With rev-vdW-DF2, we obtain for the band of the antisymmetric C-H stretch of CH3 bonded to N (the lower in wavenumber of 2 such; 3 modes per cell) at the reacting site after the step N-H* + Hf(NEtMe)4 → N-Hf(NEtMe)3* + HNEtMe on Si(100)-(2×1) with coadsorbed NH2 and H (one pair per dimer, all NH2 along one edge of the dimer row) (1.2 nm² per periodic cell) (remark: the product may have lower forms) a harmonic wavenumber (intensity-weighted mean) of 2883 cm-1.
With r²SCAN on HSE06 geometries, we obtain for the Mg_Hf–C_O complex in monoclinic HfO2 (charge +1, spin 1/2, on the O site with 3 Hf at a mean 2.08 Å, about C1 symmetry, nucleus: Hf with 7 O at 2.01 to 2.27 Å and 1 C at 2.66 Å, 2.66 Å from the atom with the most spin) (remark: the isotropic part lacks core polarization) an isotropic ¹⁷⁷Hf hyperfine coupling a of 20.9 MHz and an axial ¹⁷⁷Hf hyperfine coupling b (A∥ = a + 2b) of 1.12 MHz.
Calculations on potassium diffusing by the vacancy mechanism in TiSi (Pnma) (on the Si site, paired with a V_Si, axes b < c < a, rich limits from the pure elements or spontaneous vacancy formation, competing phases ignored) with PBEsol on r²SCAN geometries (remark: the same calculation in r2SCAN missed its lab check; an upper bound; diffusion in real samples may be far faster) yield an activation energy of diffusion with equilibrium vacancies (Ti-rich) of 2.05 eV and an activation energy of diffusion with equilibrium vacancies (Si-rich) of 3.75 eV.
Calculations on the H_i–Si_Ge complex in diamond-cubic Ge (ground-state configuration in each charge state) with DD-r²SCAN yield a relaxation volume (charge -1, Fermi level at the valence band top) of 0.6 Å³, a relaxation volume (charge -1, Fermi level at the conduction band bottom) of -7.2 Å³, a slope of the formation energy with tensile biaxial strain in the (001) plane (charge -1, Fermi level at the valence band top) of -3 meV/%, a slope of the formation energy with tensile strain under uniaxial stress along [110] (charge -1, Fermi level at the valence band top, minimum over orientations) of -7 meV/% and a slope of the formation energy with tensile strain under uniaxial stress along [110] (charge -1, Fermi level at the valence band top, maximum over orientations) of 4 meV/%.
With HSE06 ΔSCF on r²SCAN geometries, we obtain for a Ga atom (with a share of the trapped electrons; neighbours O at 1.93, 1.96, 1.98 and 1.98 Å; nearest metal Ga at 2.53 Å; 1.55 Å from the defect) at an O vacancy (charge 0; the missing O was bonded to 3 Ga; nearest metals Ga at 1.4 Å, Ga at 1.5 Å, Ga at 2.3 Å, Ga at 3.3 Å and Ga at 3.3 Å) in amorphous form of Ga2O3 (remark: not checked against measurements; a learned potential made the glass) a core-level Ga 2p binding-energy shift (relative to its element's mean in the defect-free film) of -0.32 eV.
Calculations on the Sc-O cleavage reaction in the wet etch of Sc silicate by aqueous HF2⁻ (model cluster Sc(OH)2(H2O)-OSi(OH)3) (plus 3 explicit H2O, etchant conc. 1 M, route beginning with attachment of the incoming group to the metal) with r²SCAN-D4/SMD//B3LYP-D4 (remark: this method missed its lab check; includes the metal's uptake of water; the metal may hold too few waters; forms with a further bridge, which can be much lower, were left out) yield a Gibbs energy of the reactant complex relative to the separated reactants (25 °C) of -75.0 kJ/mol, a Gibbs energy of the first transition state relative to the separated reactants (Sc-F forms, 25 °C) of -54.1 kJ/mol, a Gibbs energy of the first intermediate relative to the separated reactants (with the bond whole and a new group other than water on the metal, 25 °C) of -100.4 kJ/mol, a Gibbs energy of the second transition state relative to the separated reactants (Sc-F forms, 25 °C) of -69.3 kJ/mol, a Gibbs energy of the second intermediate relative to the separated reactants (with the bond whole and a new group other than water on the metal, 25 °C) of -118.5 kJ/mol and a Gibbs energy of the third transition state relative to the separated reactants (2 H transfers, 25 °C) of -105.4 kJ/mol.
With hybrid DFT (HSE06), we obtain for Li on Ga's site next to Mg on Ga's site in wurtzite GaN (P63mc) (charge -1, spin 1, about Cs symmetry, nucleus: Mg with 4 N at 2.02 to 2.05 Å, part of the defect, 2.04 Å from the atom with the most spin) (remark: the isotropic part lacks core polarization) an isotropic ²⁵Mg hyperfine coupling a of 1.64 MHz and an axial ²⁵Mg hyperfine coupling b (A∥ = a + 2b) of -0.38 MHz.
With hybrid DFT (HSE06), we obtain for C on O's site next to Mg on Al's site in α-Al2O3 (R-3c) (in its lowest form at each charge) (remark: the supercell may bias an open shell's anisotropy; not checked against measurements) a slope of the formation energy with tensile biaxial strain in the (001) plane (charge 0) of -292 meV/%, a slope of the formation energy with tensile strain under uniaxial stress along [100] (charge 0, minimum over orientations) of -151 meV/% and a slope of the formation energy with tensile strain under uniaxial stress along [100] (charge 0, maximum over orientations) of -74 meV/%.
With r²SCAN molecular dynamics, we obtain for the B recoil in BN (hexagonal BN structure, bonded to 3 N, 192-atom cell at 0 K, at r2SCAN+rVV10's lattice, kicked about 3° off [-1010], 3° from pointing at a bonded neighbour, on a line that passes 0.1 Å from the N atom 1.4 Å ahead, one trajectory after a recoil of 39.1 eV) a kinetic energy of the struck atom (at 2.13 fs) of 23.57 eV, a kinetic energy of the struck atom (at 3.02 fs) of 7.02 eV, a kinetic energy of the struck atom (at 4.66 fs) of 0.93 eV, a kinetic energy of the struck atom (at 6.96 fs) of 2.85 eV, a kinetic energy of the struck atom (at 10 fs) of 4.18 eV and a kinetic energy of the struck atom (at 16.06 fs) of 2.98 eV.
Calculations on a single Ni adatom on the Pt(111) surface with DFT-PBEsol (remark: the same calculation in r2SCAN+rVV10 missed its lab check on metal adatoms) yield an adsorption energy from the free atom (negative if bound) of -4.393 eV.
Calculations on gaseous Mo(C4H7)(C5H5)(CO)2 (C4H7 has SMILES C=C([CH2-])C) (from the crystal with space group P21/c, Z = 4 per primitive cell, hypothetical packing taken from the Cr analogue) with rev-vdW-DF2 yield a lowest harmonic wavenumber of 33 cm-1.
Calculations on bare TiO2-terminated tetragonal SrTiO3(001) after adsorption of 2.5 HF per nm² (1.21 nm² slab cell) with r²SCAN+rVV10 (remark: a rebuilt layer, which a real surface needn't reach) yield a mean Bader charge (added F bonded to 2 Sr and 2 Ti) of -0.81 e, a mean F-Sr bond length (added F bonded to 2 Sr and 2 Ti) of 2.536 Å and a mean F-Ti bond length (added F bonded to 2 Sr and 2 Ti) of 2.156 Å.